Simulation summary

bixbyite indium oxide, Tc_In, charge +2, spin 1, on the In site with 6 O at a mean 2.19 Å, about C2 symmetry, nucleus: In with 6 O at 2.12 to 2.31 Å, 3.38 Å from the atom with the most spin, mean of 2 alike by HSE06 -> indium-115 quadrupole coupling constant eQV_zz/h 131 MHz, EFG asymmetry parameter η 0.81, spin density integrated over the atom's Voronoi cell 0.008 electrons, site-projected net spin of s character (PAW sphere) 0.005 electrons, integrated p spin density inside the atomic PAW sphere 0.004 electrons, integrated d spin density inside the atomic PAW sphere 0.001 electrons